Simulation summary

MgNiSi<sub>3</sub> (No. 12), Al substitutional on Ni (Al<sub>Ni</sub>), on 1 of 10 sublattice sites | HSE06 | density of states within about 0.4 eV of the Fermi level: 0.200 states/eV per atom
BaIr<sub>2</sub>Sn<sub>2</sub> (No. 67), Ni substitutional on Ir (Ni<sub>Ir</sub>) (4-fold site), on 1 of 12 sublattice sites | LDA | density of states within about 0.4 eV of the Fermi level: 0.658 states/eV per atom
MoCu<sub>3</sub>Se<sub>4</sub> (No. 215), neutral antisite Se on the Mo sublattice (Se<sub>Mo</sub>), 32 atoms per supercell | optB88-vdW | density of states within about 0.4 eV of the Fermi level: 0.647 states/eV per atom
Gd<sub>6</sub>FeBi<sub>2</sub> (No. 189), Sn substitutional on Bi (Sn<sub>Bi</sub>), on 1 of 6 sublattice sites | PBEsol (remark: doubtful) | density of states within about 0.4 eV of the Fermi level: 2.181 states/eV per atom | spin polarisation near the Fermi level: -49.11 % | net spin moment of the cell: 131.8 μB | largest spin moment on one atom: 7.315 μB
Y4ScSe7 (Cm), neutral Sc-on-Y antisite (site 2 of 4), 36-atom cell | r²SCAN | density of states within about 0.4 eV of the Fermi level: 0.231 states/eV per atom
MgNi<sub>9</sub>Ge<sub>2</sub> (No. 123) | PBEsol | density of states within about 0.4 eV of the Fermi level: 0.940 states/eV per atom | spin polarisation near the Fermi level: -18.66 % | largest spin moment on one atom: 0.301 μB
ZrN (No. 189) | HSE06 | density of states within about 0.4 eV of the Fermi level: 0.450 states/eV per atom
VNi2Zn (P4/mmm), neutral O interstitial, 32-atom cell | PBEsol | density of states within about 0.4 eV of the Fermi level: 0.748 states/eV per atom
fluorite-type PtSn<sub>2</sub> (No. 225), Sb substitutional on Pt (Sb<sub>Pt</sub>), on 1 of 8 sublattice sites | OFR2 (remark: doubtful) | density of states within about 0.4 eV of the Fermi level: 0.490 states/eV per atom
FePdNi (No. 187) | r2SCAN+rVV10 | density of states within about 0.4 eV of the Fermi level: 0.734 states/eV per atom | spin polarisation near the Fermi level: -64.17 % | largest spin moment on one atom: 3.185 μB
La<sub>2</sub>Sc<sub>2</sub>Bi<sub>2</sub>P (No. 139) | HISS | density of states within about 0.4 eV of the Fermi level: 0.644 states/eV per atom
Ba2PtSi (R3m), neutral Pt vacancy, 28-atom cell | PBEsol | density of states within about 0.4 eV of the Fermi level: 0.787 states/eV per atom
Mo3Cu4Al4 (Cm) | SG4 | density of states within about 0.4 eV of the Fermi level: 0.526 states/eV per atom
Ni<sub>9</sub>Si<sub>2</sub>Sb (No. 123) | optB86b-vdW (remark: doubtful: the average over energy may be far from the value at the Fermi level itself, and can even change the other way) | density of states within about 0.4 eV of the Fermi level: 0.590 states/eV per atom
Zr<sub>8</sub>N<sub>7</sub> (No. 12), neutral N interstitial (N<sub>i</sub>), 30 atoms per supercell | BLYP | density of states within about 0.4 eV of the Fermi level: 0.346 states/eV per atom
Ni<sub>2</sub>GaSi (No. 123), Pd substitutional on Ni (Pd<sub>Ni</sub>), on 1 of 16 sublattice sites | LDA | density of states within about 0.4 eV of the Fermi level: 0.277 states/eV per atom
monteponite (CdO) | LDA (remark: doubtful: the average over energy may be far from the value at the Fermi level itself, and can even change the other way) | density of states within about 0.4 eV of the Fermi level: 0.283 states/eV per atom
CaFeCoC<sub>2</sub> (No. 119), B substitutional on C (B<sub>C</sub>), B doping level: 10% | HISS | density of states within about 0.4 eV of the Fermi level: 0.185 states/eV per atom
TaNbPd4 (Cmmm) | HSE06 | density of states within about 0.4 eV of the Fermi level: 0.367 states/eV per atom | energy of mixing from TaPd2 and NbPd2 in the I4/mmm structure: -0.806 meV/atom
Sc<sub>6</sub>FeTe<sub>2</sub> (No. 189), Mn substitutional on Fe (Mn<sub>Fe</sub>), Mn doping level: 25% | PBEsol | density of states within about 0.4 eV of the Fermi level: 0.998 states/eV per atom
Ti4Fe4Co15Au (R3m) | BEEF-vdW (remark: doubtful) | density of states within about 0.4 eV of the Fermi level: 1.226 states/eV per atom | spin polarisation near the Fermi level: -64.82 % | largest spin moment on one atom: 2.811 μB
Ga<sub>4</sub>NP<sub>3</sub> (No. 25), Se substitutional on P (Se<sub>P</sub>) (site 2 of 2), on 1 of 12 sublattice sites | PBEsol | density of states within about 0.4 eV of the Fermi level: 0.100 states/eV per atom
PdAu<sub>9</sub>Ag<sub>2</sub> (No. 123), Ga substitutional on Au (Ga<sub>Au</sub>) (site 3 of 4), on 1 of 36 sublattice sites | LDA | density of states within about 0.4 eV of the Fermi level: 0.290 states/eV per atom
Lu<sub>2</sub>ScHfN<sub>4</sub> (No. 65) | PBEsol | density of states within about 0.4 eV of the Fermi level: 0.152 states/eV per atom | energy of mixing from Sc3HfN4 and Lu3HfN4 in the Cmmm structure: 27.40 meV/atom